Compound; Space group; Case; Theory; Remark; Result
cobalt zirconium carbide Co₄ZrC₄; P4₂/nmc; -; DFT (PBE); -; formation energy 0.17 eV per atom
gallium aluminum antimonide GaAl₄Sb₅; Imm2; biaxial ε_∥ = -0.75%, (010) plane; PET-OMAD-S (machine-learned potential); -; "energy relative to the unstrained cell 1.080 meV/atom; mean in-plane stress, positive in tension -0.795 GPa"
MoWGe₂Si₂; Cm; biaxial ε_∥ = -1%, (001) plane; PET-OMat-S (machine-learned potential); -; "energy relative to the unstrained cell 4.341 meV/atom; mean in-plane stress, positive in tension -4.894 GPa"
SnGe₃Se₄; -; freestanding sheet, in-plane ε_xx = ε_yy = +0.8%; DFT (PBE); doubtful; ionization energy 4.54 eV
manganese telluride MnTe; P6₃/mmc; biaxial ε_∥ = -1%, (0001) plane; AM05; -; magnetic moment 0.00 μB per atom
CoRuAl₂ intermetallic; P4/mmm; -; DFT (PBE); -; "density of states within about 0.2 eV of the Fermi level 0.578 states/eV per atom; mean Fermi velocity 3.803 10⁵ m/s"
tin magnesium oxide Sn₃MgO₄; Amm2; -; PBE+D3(BJ); -; "density 5.328 g/cm³; mean distance to the nearest neighbour 2.111 Å; lattice constant a 3.906 Å; lattice constant b 7.546 Å; lattice constant c 9.398 Å; mean distance from the Mg site to its 4 nearest neighbours 2.008 Å"
Al₄SbAs₃; Amm2; -; DFT (PBEsol); -; electron effective mass 0.14 electron masses
magnesium selenide MgSe; R3m; -; PET-OMat-S (machine-learned potential); -; volume 27.0 Å³ per atom
magnesium niobium selenide MgNb₂Se₆; P4₂/mnm; -; DFT (PBE); -; density of states within about 0.4 eV of the Fermi level 0.371 states/eV per atom
lead germanide PbGe; I4̄m2; -; DFT (PBE); -; "density of states within about 0.2 eV of the Fermi level 0.550 states/eV per atom; mean Fermi velocity 11.18 10⁵ m/s"
calcite-type NaNO₃; -; shear strain of +2.25% between the [0001] and [112̄0] directions; DFT-LDA; -; calculated smallest direct gap 3.205 eV